| Compound | Symmetry | System | Functional | Remark | 100 × F_cubic/F_harmonic at classical thermal displacements | Percentage of the inverse lifetime of heat-carrying phonons due to four-phonon collisions | 100 × κC/(κP + κC) |
|---|---|---|---|---|---|---|---|
| Cl2ORu | Immm | T/K = 600 | r²SCAN+rVV10 | These force constants put the top of the spectrum at 860 cm⁻¹, where frozen waves give 912, so the fit is doubtful | 20 | 17 | 1 |